DFT results

Calculations on a surface Ru atom (bonded to 9 Ru, and to 2 C of the adsorbate; level with the adsorbate-free surface's top heavy atom; one of 2 alike) beside the adsorbed product of the step aniline → NHPh* + H* (aniline dissociates at a bond to H) on bare Ru(0001) slab (coverage = 0.99/nm2) with r2SCAN+rVV10 (remark: the product may have lower forms) yield a shortest bond length Ru-Ru of 2.58 Å, a longest bond length Ru-Ru of 2.79 Å, a shortest bond length Ru-C (to the adsorbate) of 2.14 Å and a longest bond length Ru-C (to the adsorbate) of 2.49 Å.